| Formula | Symmetry | Case | Method | Remark | Result |
|---|---|---|---|---|---|
| wurtzite GaN | - | (Fe_Ga–V_Ga) defect complex, most favourable atomic arrangement for each defect charge | HSE06 | the spin is unsure; not checked against measurements | change in defect formation energy at -1.5% volumetric strain under hydrostatic deformation, charge state 0 57 meV; change in defect formation energy at +1.5% volumetric strain under hydrostatic deformation, charge state 0 -76 meV; formation energy at +2% (001) biaxial strain relative to the unstrained crystal, q = 0 -232 meV; change in defect formation energy at -1% strain under uniaxial stress along [100] for charge state 0, most favorable orientation 16 meV; change in defect formation energy at +1% strain under uniaxial stress along [100] for charge state 0, most favorable orientation -37 meV |
| ordered Hf0.5Zr0.5O2 | No. 7 | (Y_Zr–H_i) defect complex, chemically ordered alloy, most stable configuration at every charge state | HSE06 | not checked against measurements | shift of the defect formation energy on -1.5% hydrostatic volume change, q = -2, Fermi level pinned at the valence band maximum 190 meV; shift of the defect formation energy on +1.5% hydrostatic volume change, q = -2, Fermi level pinned at the valence band maximum -173 meV; strain-induced shift in formation energy under -2% in-plane biaxial strain on (001), q = -2, EF = E_VBM 129 meV; strain-induced shift in formation energy under +2% in-plane biaxial strain on (001), q = -2, EF = E_VBM -136 meV; strain-induced shift in formation energy for charge state q = -2 with EF at the valence band maximum, uniaxial stress along [100], ε = -1% -29 meV; strain-induced shift in formation energy for charge state q = -2 with EF at the valence band maximum, uniaxial stress along [100], ε = +1% 27 meV |
| monoclinic Ga2O3 | - | (Be_Ga–Cl_O) defect complex, most favourable atomic arrangement for each defect charge | HSE06 | not checked against measurements | change in defect formation energy at -1.5% volumetric strain under hydrostatic deformation, charge state 0 15 meV; change in defect formation energy at +1.5% volumetric strain under hydrostatic deformation, charge state 0 -15 meV; formation energy at -2% (001) biaxial strain relative to the unstrained crystal, q = 0 -154 meV; formation energy at +2% (001) biaxial strain relative to the unstrained crystal, q = 0 158 meV; strain-induced shift in formation energy for charge state q = 0, uniaxial stress along [100], ε = -1% -33 meV; strain-induced shift in formation energy for charge state q = 0, uniaxial stress along [100], ε = +1% 31 meV |